Simulation summary

| Crystal | System | Functional | Remark | Em(Hf_Cu–V_Cu) along [-101] [eV] | Em(Hf_Cu–V_Cu) along [1-21] [eV] | Energy barrier for Hf interstitial or interstitialcy migration along [-101] [eV] | Energy barrier for Hf interstitial or interstitialcy migration along [1-21] [eV] |
|---|---|---|---|---|---|---|---|
| hafnium diffusion along the CSL heterointerface of Cu(111) and Ta-terminated TaN(0001) in the WC structure | matched at 4:3 surface cells, rotated by 30°, TaN strained by -0.6% and -0.6% | DFT (r2SCAN) | this method missed its lab check; an idealized interface; may depend on the cell's width | 0.88 | 0.88 | 1.53 | 1.53 |